r2SCAN ΔSCF predicts that hafnium-site lead (PbHf) in m-hafnia (charge -2, atom: Hf with 7 O at 1.95 to 2.26 Å, 4.0 Å from the defect) (remark: such values missed their lab check, which had only other elements; the frozen core may make Hf's shifts 10 to 20% too large) has a change in hafnium 4f binding energy from its perfect-crystal value of -0.62 eV, an initial-state contribution to the Hf 4f core-level shift relative to the perfect crystal of -0.55 eV and a core-hole screening component of the hafnium 4f XPS chemical shift vs. the defect-free crystal of -0.07 eV.
PBEsol ΔSCF on r2SCAN geometries predicts that a gallium–nitrogen defect pair (GaHf–NO) in ordered Hf0.5Zr0.5O2 (space group Pc) (polar orthorhombic phase, Hf and Zr in alternate (001) planes, charge -2, on the O site with 2 Hf at 2.12 to 2.24 Å and 2 Zr at 2.15 to 2.26 Å, atom: Hf with 6 O at 2.04 to 2.30 Å and 1 N at 2.19 Å, 2.2 Å from the defect) (remark: such values missed their lab check, which had only other elements; the frozen core may make Hf's shifts 10 to 20% too large) has a change in hafnium 4f binding energy from its perfect-crystal value of -0.69 eV.
r2SCAN ΔSCF on HSE06 geometries predicts that a Hf atom (bonded to 6 O at 1.97 to 2.63 Å; 5.0 Å into the amorphous HfO2 from the interface) in a stack of all-amorphous HfO2-on-SiO2 stack (remark: atoms' shifts narrowly missed their lab check; one small model of the interface; the frozen core made Hf's shifts 21% too large in test molecules) has an E_B − ⟨E_B⟩ for Hf 4f (average taken inside the amorphous HfO2) of -0.29 eV.
LAK ΔSCF on r2SCAN geometries gives a Hf atom (bonded to 7 O at 2.07 to 2.38 Å and 1 F at 2.61 Å; bonded to the added F; 3.4 Å into the amorphous HfO2 from the electrode's outer plane) at F on O's site (1.9 Å into the amorphous HfO2 from the electrode's outer plane) in a stack of metal-insulator-metal stack (amorphous HfO2, TiN(001) electrodes, O excess of 5.2 atoms/nm²) (remark: atoms' shifts narrowly missed their lab check; one small model of the interface; the stack has a lower, rebuilt form; a final state screened by an electron from the metal, up to 1 eV under the poorly screened one; the frozen core made Hf's shifts 21% too large in test molecules) a Hf 4f chemical shift relative to the same atom in the absence of the defect of 0.06 eV.
r2SCAN ΔSCF on HSE06 geometries predicts that a Hf atom (bonded to 5 O at 2.01 to 2.26 Å; 2.0 Å from the defect's centre; 2.1 Å into the amorphous HfO2 from the interface) at an O vacancy (charge +1; spin moment 1 μB; 3.1 Å into the amorphous HfO2 from the interface) in a stack of all-amorphous HfO2-on-Al2O3 stack (remark: atoms' shifts narrowly missed their lab check; one small model of the interface; the mean of any spin-split line; the frozen core made Hf's shifts 21% too large in test molecules) has a Hf 4f binding energy shift relative to the average inside the defect-free amorphous HfO2 of 0.15 eV.
r2SCAN ΔSCF on HSE06 geometries gives a Hf atom (bonded to 6 O at 2.03 to 2.12 Å; 2.8 Å into the amorphous HfO2 from the interface) in a stack of all-amorphous HfO2-on-In2O3 stack (remark: atoms' shifts narrowly missed their lab check; one small model of the interface; the frozen core made Hf's shifts 21% too large in test molecules) an E_B − ⟨E_B⟩ for Hf 4f (average taken inside the amorphous HfO2) of -0.56 eV.
PBEsol ΔSCF on HSE06 geometries predicts that a Hf atom (bonded to 6 O at 2.04 to 2.22 Å; 2.2 Å from the defect's centre; 1.5 Å into the orthorhombic Hf0.5Zr0.5O2 from the interface) at an O vacancy (charge +2; 0.4 Å into the orthorhombic Hf0.5Zr0.5O2 from the interface) in a stack of amorphous SiO2 with an orthorhombic Hf0.5Zr0.5O2(100) overlayer (remark: atoms' shifts narrowly missed their lab check; one small model of the interface; the alloy is an ordered stand-in; atoms move off their sites; the frozen core made Hf's shifts 21% too large in test molecules) has a Hf 4f chemical shift relative to the same atom in the absence of the defect of 0.88 eV, a Hf 4f initial-state shift referenced to the same atom without the defect of 0.93 eV and a final-state contribution to the Hf 4f core-level shift relative to the same atom without the defect of -0.05 eV.
PBEsol ΔSCF on HSE06 geometries predicts that a Hf atom (bonded to 6 O at 1.93 to 2.31 Å; 7.0 Å into the amorphous HfSiO4 from the interface) in a stack of HfSiO4 layer on the (001) surface of silicon (remark: atoms' shifts narrowly missed their lab check; one small model of the interface; a final state kept from drawing electrons into an empty level; the frozen core made Hf's shifts 21% too large in test molecules) has an E_B − ⟨E_B⟩ for Hf 4f (average taken inside the amorphous HfSiO4) of -0.58 eV, a Hf 4f BE shift due to initial-state effects, relative to the average BE inside the a-HfSiO4 layer of -0.69 eV and a final-state screening component of the Hf 4f XPS shift from the mean line in the bulk-like region of the amorphous HfSiO4 of 0.11 eV.
PBEsol ΔSCF on HSE06 geometries predicts that a Hf atom (bonded to 6 O at 2.02 to 2.29 Å; 2.2 Å from the defect's centre; 5.0 Å into the amorphous HfO2 from the interface) at an O vacancy (charge +2; 5.8 Å into the amorphous HfO2 from the interface) in a stack of all-amorphous HfO2-on-InGa3Zn2O8 stack (remark: atoms' shifts narrowly missed their lab check; one small model of the interface; the frozen core made Hf's shifts 21% too large in test molecules) has a Hf 4f chemical shift relative to the same atom in the absence of the defect of 0.49 eV, a Hf 4f initial-state shift referenced to the same atom without the defect of 0.46 eV and a final-state contribution to the Hf 4f core-level shift relative to the same atom without the defect of 0.03 eV.